First-principles data

Task: estimate the DFT-r2SCAN result for PtBa₈O₂ (C2/m, #12) (remark: the magnetic order is undecided).
Answer: largest atomic moment 0.02 μB, magnetisation 0.01 T and size of the spin polarisation at Fermi level 5 %

Q: What does r2SCAN+rVV10 give for Sn₂BaP₂ (R-3m, #166)?
A: The shear modulus is 35 GPa and the Young's modulus is 84 GPa.

Q: What does r2SCAN+rVV10 give for RhLuGe (Pnma, #62)?
A: The bulk modulus is 144 GPa.

Q: What does a search for hops corrected in HSE06 (with a learned potential, which alone relaxed some or all structures) give for MgMo2O4 (Fd-3m) (remark: here with no correction for the supercell's size)?
A: The migration barrier for O by vacancies along the easiest path, by HSE06 is 1.70 eV.

Q: What does DFT-r2SCAN give for NdThCo4 (Pmmm)?
A: The formation energy is -0.1 eV per atom.

Q: What does DFT-r2SCAN give for Al₅U (Cmmm, #65)?
A: The density is 5.62 g/cm³, the energy above competing phases is 73 meV/atom, the cohesive energy is 4.02 eV/atom and the states at Fermi level is 0.62 per eV per atom.

Task: estimate the r2SCAN, without spin-orbit coupling, over all directions result for pyrite PtN₂.
Answer: electron effective mass 0.60 electron masses

Q: What does r2SCANh give for PbSi₅₃ (F-43m, #216)?
A: The theoretical band gap is 1.1 eV.

Q: What does DFT-r2SCAN give for a SnCoMn₂(010) slab (Imm2, #44)?
A: The surface energy is 1.3 J/m².

Q: What does DFT-HSE06 give for LiAgInF5 (C2/c)?
A: The theoretical band gap is 4.0 eV.

Task: estimate the DFT-HSE06 result for AlLiNa₂F₆ (P2₁/c, #14).
Answer: theoretical least direct gap 10.05 eV

Task: estimate the r2SCAN+rVV10 result for a GaAgTeSe(110) slab (Cc, #9).
Answer: surface energy 0.5 J/m²

Q: What does r2SCAN+rVV10 give for Ga₂Zn₃Se₆ (C2, #5)?
A: The volume is 23 Å³ per atom.

Q: What does derived from HSE06, and from the study of self-trapping (r2SCAN+rVV10, with the carrier's self-interaction removed), with any spin-orbit correction give for C₂F₆ (C2/m, #12)?
A: The theoretical band gap, with any spin-orbit shift, less the depth of the self-trapped hole's level is 7.15 eV.

Task: estimate the DFT-r2SCAN result for the (010) surface of Mg2Rh3Al (Cmmm).
Answer: surface energy 1.7 J/m²

Task: estimate the r2SCAN0 result for Sn₈AgSr₇F₄₈ (I4/mmm, #139) (remark: the magnetic order is undecided).
Answer: magnetic moment 0.0 μB per atom

Task: estimate the DFT-r2SCAN result for Mo₅CrY₃₆O₇₂ (P-1, #2).
Answer: magnetic moment 0.0 μB per atom

Task: estimate the DFT-HSE06 result for Mg2In2Se5 (P-3m1).
Answer: theoretical least direct gap 1.45 eV

Q: What does DFT-r2SCAN give for a Zr₃YN₄(100) slab (Pm-3m, #221) (remark: on the ZrN side of (100), O next to Zr, H to N and Zr)?
A: The barrier to splitting adsorbed H2O in r2SCAN is 0.10 eV and the transition-state energy for splitting H2O in r2SCAN is -0.614 eV.

Q: What does DFT-PBEsol give for Cu3Au-type Ir₃V?
A: The density is 19.08 g/cm³, the energy above competing phases is 25 meV/atom and the states at Fermi level is 0.51 per eV per atom.

Task: estimate the DFT-r2SCAN result for a Ni₄TbSi(110) slab (Cmmm, #65) (spin-restricted).
Answer: surface energy 2.0 J/m²

Q: What does DFT (LDA) give for AlSbO₃ (R3m, #160)?
A: The magnetic moment is 0.0 μB per atom.

Task: estimate the DFT-r2SCAN result for Ti5N4 (R-3m) (remark: the magnetic order is undecided).
Answer: magnetic moment 0.0 μB per atom

Q: What does DFT-r2SCAN give for a Ga₄Nb₁₁(10-1) slab (P2/m, #10)?
A: The adsorption energy of whole H2 in r2SCAN is -0.45 eV.

Q: What does RPA, on RPBE's structures give for the (111) surface of beta-MgPd3 (Pm-3m) (sites: 1)?
A: The adsorption energy of O in the RPA is 0.64 eV.

Q: What does r2SCAN+rVV10, averaged at 300 K give for CdGa4Sb4Se (Cm)?
A: The mean hole mass is 0.22 mₑ.

Task: estimate the HSEsol result for Mg3HgCd8Te12 (P1).
Answer: magnetic moment 0.0 μB per atom

Task: estimate the DFT-HSE06 result for Ga₂SiTe (I-42d, #122).
Answer: theoretical band gap 1.4 eV

Q: What does DFT-r2SCAN give for Cu₂Li (Fd-3m, #227)?
A: The density is 5.57 g/cm³, the energy above competing phases is -13 meV/atom, the cohesive energy is 3.16 eV/atom and the states at Fermi level is 0.32 per eV per atom.

Q: What does DFT-r2SCAN give for GaUGe₂ (P4/mmm, #123)?
A: The magnetic moment is 0.0 μB per atom.

Task: estimate the HSE06+MBD-FI result for rhombohedral Bi2Te3 (R-3m) (scheme: MBD-FI, parts: layers).
Answer: exfoliation energy in HSE06+MBD-FI 13.9 meV/Å²

Task: estimate the r2SCAN+U result for a CuGdO₂(01-12) slab (R-3m, #166).
Answer: surface energy 0.7 J/m²